First-principles data

PBEsol+DMFT run on CrGa (space group P213) (remark: not the ground state) finished: maximum long-time d-shell magnetic moment in the paramagnetic phase = 1.590 Bohr magnetons, largest instantaneous d-shell magnetic moment = 2.597 Bohr magnetons, m*/m_band = 2.993
PET-MAD-S 1.6 (machine-learned potential) run on ordered InAs0.75Sb0.25 (space group #160) finished: cell volume per atom = 29.9 Å³ per atom
DFT (PBEsol) run on IrSbTe (space group #31) (remark: without LO-TO splitting) finished: top zone-centre optical mode = 225 cm⁻¹
r2SCAN meta-GGA run on MnPt7 (space group Cmmm) finished: mean density of states in a window of roughly ±0.2 eV centred on EF = 1.010 states/eV per atom, spin polarization P close to the Fermi level = 13.20 %, highest spin moment of any atom = 4.027 Bohr magnetons